AgAsCl$_{6}$Cs (C2) | GGA-PBEsol | lowest ω$_{opt}$(Γ) (< 0 if imaginary): 25.54 cm^-1
LuMo5 (P4/mmm), +1% uniaxial strain along [100], other dimensions held | GGA-PBEsol | lowest ω$_{opt}$(Γ) (< 0 if imaginary): 69.49 cm^-1
nickel(IV) oxide (P6$_{3}$mc), -0.75% equibiaxial strain in (0001) | rVV10 (remark: doubtful: it relaxed to a cell whose proportions differ from the given one's by over 8%) | lowest ω$_{opt}$(Γ) (< 0 if imaginary): 35.73 cm^-1
Li$_{2}$S$_{2}$ScSe$_{2}$Tl (P1), -1.5% strain applied along the [010] axis | PET-MAD-S 1.6 (machine-learned potential) | lowest ω$_{opt}$(Γ) (< 0 if imaginary): 65.49 cm^-1
titanium vanadium nitride (TiVN) (P4/mmm) | GGA-PBEsol | lowest ω$_{opt}$(Γ) (< 0 if imaginary): 220.8 cm^-1
CuPbBi (F-43m), at 3 GPa | HISS | lowest ω$_{opt}$(Γ) (< 0 if imaginary): 54.86 cm^-1
lithium tin iodide (LiSn$_{2}$I$_{5}$) (C2) | optB88-vdW | lowest ω$_{opt}$(Γ) (< 0 if imaginary): 28.71 cm^-1
CScSeY (P$\bar{6}$m2) | GGA-PBEsol | lowest ω$_{opt}$(Γ) (< 0 if imaginary): 83.31 cm^-1
strontium selenide (Sr$_{2}$Se$_{3}$) (I4$_{1}$md) | PET-OMat-S (machine-learned potential) | lowest ω$_{opt}$(Γ) (< 0 if imaginary): 24.80 cm^-1
intermetallic TiRu$_{2}$ (P$\bar{6}$m2) | HSE | lowest ω$_{opt}$(Γ) (< 0 if imaginary): -66.97 cm^-1
intermetallic PdAuAgIn$_{2}$ (P3m1) | HSE | lowest ω$_{opt}$(Γ) (< 0 if imaginary): 50.24 cm^-1
NiP$_{3}$Si$_{2}$ (Imm2), +2% strain applied along the [100] axis | r²SCAN | lowest ω$_{opt}$(Γ) (< 0 if imaginary): 141.3 cm^-1
Ag2GaBS4 (I-4) | DFT-LDA | lowest ω$_{opt}$(Γ) (< 0 if imaginary): 34.25 cm^-1
AsCdPSn (I2$_{1}$2$_{1}$2$_{1}$), +2% equibiaxial strain in (100) | PET-OMAD-S (machine-learned potential) | lowest ω$_{opt}$(Γ) (< 0 if imaginary): 51.90 cm^-1
lutetium disilicate (Fd$\bar{3}$m) | HSE | lowest ω$_{opt}$(Γ) (< 0 if imaginary): 42.46 cm^-1
tetragonal SrPdCuGe2 (I-4m2) | GGA-PBEsol | lowest ω$_{opt}$(Γ) (< 0 if imaginary): 41.40 cm^-1
intermetallic Ca$_{6}$MgCd$_{3}$In$_{2}$ (I4mm) | SevenNet-0 (machine-learned potential) | lowest ω$_{opt}$(Γ) (< 0 if imaginary): 34.57 cm^-1
francium scandium oxide (FrScO$_{2}$) (P6$_{3}$/mmc) | HSE | lowest ω$_{opt}$(Γ) (< 0 if imaginary): 34.51 cm^-1
Zn4SeS2Te (Cm), +3.6% uniaxial strain along [100] | HSE | lowest ω$_{opt}$(Γ) (< 0 if imaginary): 55.02 cm^-1
MgS$_{2}$Se$_{4}$Zn$_{5}$ (Cm), -0.5% strain applied along the [001] axis | r²SCAN | lowest ω$_{opt}$(Γ) (< 0 if imaginary): 50.03 cm^-1 | mean electronic dielectric constant ε$_{∞}$: 5.652 | static refractive index n(0) averaged over directions: 2.377
intermetallic Pt$_{5}$Tl (Cmmm) | r²SCAN | lowest ω$_{opt}$(Γ) (< 0 if imaginary): 69.71 cm^-1
PRuSe (P2$_{1}$/c) | r²SCAN | lowest ω$_{opt}$(Γ) (< 0 if imaginary): 137.5 cm^-1 | lattice thermal conductivity at 300 K, averaged over x, y and z: 27.61 W/m-K | isotropic average of the lattice thermal conductivity tensor at 300 K in the absence of isotopic disorder: 29.94 W/m-K
intermetallic Ta$_{3}$Au$_{2}$ (I4/mmm) | GGA-PBEsol | lowest ω$_{opt}$(Γ) (< 0 if imaginary): 95.73 cm^-1
LiCdGaTe3 (Cm) | r²SCAN | lowest ω$_{opt}$(Γ) (< 0 if imaginary): 37.82 cm^-1
HgCd3STe3 (R3m) | r²SCAN | lowest ω$_{opt}$(Γ) (< 0 if imaginary): 19.13 cm^-1
F$_{6}$InKNaRb (F$\bar{4}$3m) | PBEsol+D3(BJ)-ATM | lowest ω$_{opt}$(Γ) (< 0 if imaginary): -68.49 cm^-1
CsNa$_{2}$O$_{6}$RbTi$_{2}$ (Amm2) | GGA-PBEsol | lowest ω$_{opt}$(Γ) (< 0 if imaginary): 26.12 cm^-1 | mean electronic dielectric constant ε$_{∞}$: 3.554 | static refractive index n(0) averaged over directions: 1.885
Pt6AuAs (Fm-3m), on the lattice of Pt6AuSb | r²SCAN | lowest ω$_{opt}$(Γ) (< 0 if imaginary): -128.0 cm^-1
intermetallic SrMgAg$_{2}$In$_{2}$ (P$\bar{3}$m1) | PET-MAD-S 1.6 (machine-learned potential) | lowest ω$_{opt}$(Γ) (< 0 if imaginary): 44.87 cm^-1
intermetallic WCoPt (Imm2), +1% strain applied along the [010] axis | GGA-PBEsol | lowest ω$_{opt}$(Γ) (< 0 if imaginary): 121.9 cm^-1
magnesium cadmium zinc sulfide (MgCdZn$_{2}$S$_{4}$) (P$\bar{4}$2m) | GGA-PBEsol | lowest ω$_{opt}$(Γ) (< 0 if imaginary): 67.84 cm^-1
magnesium scandium hafnium oxide (MgSc$_{2}$HfO$_{6}$) (R3) | HSE | lowest ω$_{opt}$(Γ) (< 0 if imaginary): 177.2 cm^-1